crystal & symmetry & case & functional & remark & result & observed \\
\hline
WIr₂Cu & No. 139 & - & BEEF-vdW & - & softest optical mode frequency at q = 0 (negative if unstable) 121.7 1/cm & - \\
KMg₄SbBi₂ & No. 123 & +2.4% uniaxial strain along [001] & PBEsol+D3(BJ) & - & softest optical mode frequency at q = 0 (negative if unstable) 43.96 1/cm & - \\
RhPt₅ & No. 65 & - & MACE-MPA-0 (machine-learned potential) & - & softest optical mode frequency at q = 0 (negative if unstable) 94.90 1/cm & - \\
Sc₃HfAl₈ & No. 156 & - & MACE-MPA-0 (machine-learned potential) & - & softest optical mode frequency at q = 0 (negative if unstable) 96.50 1/cm & - \\
Pb₂SiGe₃ & No. 156 & - & optB88-vdW & - & softest optical mode frequency at q = 0 (negative if unstable) 27.70 1/cm & - \\
InGaAl₄N₃P₃ & No. 8 & -1.5% uniaxial strain along [100] & DFT (PBEsol) & - & softest optical mode frequency at q = 0 (negative if unstable) 86.72 1/cm & - \\
Ti₄Zn & No. 139 & +1.2% biaxial strain in the (100) plane & DFT (PBEsol) & - & softest optical mode frequency at q = 0 (negative if unstable) 103.9 1/cm & - \\
Ga₄PAsSb₂ & No. 25 & -1.5% uniaxial strain along [010] & hybrid DFT (HSE06) & - & softest optical mode frequency at q = 0 (negative if unstable) 58.76 1/cm & - \\
V2Pd & P4/nmm & at 4 GPa & DFT (r2SCAN) & - & softest optical mode frequency at q = 0 (negative if unstable) 88.99 1/cm & - \\
TiTaSi & No. 129 & - & PET-OMat-S (machine-learned potential) & - & softest optical mode frequency at q = 0 (negative if unstable) 132.0 1/cm & - \\
8H-ZnS & P63mc & -3.6% biaxial strain in the (10-10) plane, other dimensions held & DFT (r2SCAN) & - & softest optical mode frequency at q = 0 (negative if unstable) 31.45 1/cm & - \\
NaInH₄ & No. 63 & - & PET-MAD-S 1.6+D3(BJ) (machine-learned potential) & - & softest optical mode frequency at q = 0 (negative if unstable) 27.19 1/cm & - \\
NbNi₆Sn & No. 123 & - & PET-OMat-S (machine-learned potential) & - & softest optical mode frequency at q = 0 (negative if unstable) 118.6 1/cm & - \\
IrTeI & P3m1 & - & PET-MAD-S 1.6+D3(BJ) (machine-learned potential) & - & softest optical mode frequency at q = 0 (negative if unstable) 109.8 1/cm; κl,avg (300 K) 12.61 W/mK; κL perpendicular to c at 300 K 18.38 W/mK; c-axis phonon thermal conductivity κph at T = 300 K 1.066 W/mK; lattice thermal conductivity (κxx + κyy + κzz)/3 at 300 K with one isotope per element 12.72 W/mK & - \\
InPb & No. 123 & - & HISS & - & softest optical mode frequency at q = 0 (negative if unstable) 50.67 1/cm & - \\
Cu₂CdPbO₂Te₂ & No. 42 & at 2 GPa & DFT (PBEsol) & - & softest optical mode frequency at q = 0 (negative if unstable) 31.41 1/cm & - \\
MgGeN₂ & No. 122 & at 9 GPa & DFT (r2SCAN) & - & softest optical mode frequency at q = 0 (negative if unstable) 262.0 1/cm; κl,avg (300 K) 76.74 W/mK; κL perpendicular to c at 300 K 74.81 W/mK; c-axis phonon thermal conductivity κph at T = 300 K 80.60 W/mK; lattice thermal conductivity (κxx + κyy + κzz)/3 at 300 K with one isotope per element 86.94 W/mK & - \\
C₂HgN₂Se₂ & No. 14 & - & DFT (LDA) & - & softest optical mode frequency at q = 0 (negative if unstable) -35.03 1/cm & - \\
Rh₂ZnGe & No. 123 & - & HSE12s & - & softest optical mode frequency at q = 0 (negative if unstable) 91.15 1/cm & - \\
Al₅P₂As₂Sb & No. 44 & at 2 GPa & DFT (PBEsol) & - & softest optical mode frequency at q = 0 (negative if unstable) 54.62 1/cm; κl,avg (300 K) 22.36 W/mK; lattice thermal conductivity (κxx + κyy + κzz)/3 at 300 K with one isotope per element 22.49 W/mK & - \\
wolframite NiWO₄ & - & - & HISS & not the ground state & softest optical mode frequency at q = 0 (negative if unstable) 101.7 1/cm & - \\
CuPtAl₂ & No. 65 & - & HSEsol & - & softest optical mode frequency at q = 0 (negative if unstable) 99.13 1/cm & - \\
SrLiN & No. 107 & - & WC & - & softest optical mode frequency at q = 0 (negative if unstable) -98.74 1/cm & - \\
In₃GaP₃Sb & No. 8 & - & MACE-MPA-0 (machine-learned potential) & - & softest optical mode frequency at q = 0 (negative if unstable) 45.71 1/cm & - \\
LiSrZnF₆ & No. 149 & +0.75% biaxial strain in the (0001) plane & DFT (PBEsol) & - & softest optical mode frequency at q = 0 (negative if unstable) 79.69 1/cm & - \\
Cu2GaAsSe4 & I-42m & - & DFT (LDA) & - & softest optical mode frequency at q = 0 (negative if unstable) 44.66 1/cm & - \\
TiNiAs & No. 194 & - & DFT (r2SCAN) & doubtful: it relaxed to a cell whose proportions differ from the given one's by over 8% & softest optical mode frequency at q = 0 (negative if unstable) -37.14 1/cm & - \\
CaMnSe₂O₈ & No. 12 & - & DFT (PBEsol) & - & softest optical mode frequency at q = 0 (negative if unstable) 50.99 1/cm & - \\
CdHg₂Zn₂Se₅ & No. 160 & on the lattice of CdHg2Zn2S5 & Stillinger-Weber (force field) & - & softest optical mode frequency at q = 0 (negative if unstable) 34.40 1/cm & - \\
Hg₂Ge₂P₃As & No. 5 & - & PET-OMat-S (machine-learned potential) & - & softest optical mode frequency at q = 0 (negative if unstable) 33.45 1/cm & - \\
Rb₃AgI₂ & No. 71 & - & DFT (r2SCAN) & - & softest optical mode frequency at q = 0 (negative if unstable) 32.46 1/cm & - \\
MgO & No. 87 & - & DFT (r2SCAN) & - & softest optical mode frequency at q = 0 (negative if unstable) 120.5 1/cm; mean clamped-ion dielectric constant 2.536; orientationally averaged refractive index in the long-wavelength limit 1.593; ne − no 0.010 & MgO (Fm-3m): electronic permittivity 2.95 (square of refractive index); MgO (periclase, Fm-3m): refractive index 1.737 (single crystal, at 589 nm, synthetic) \\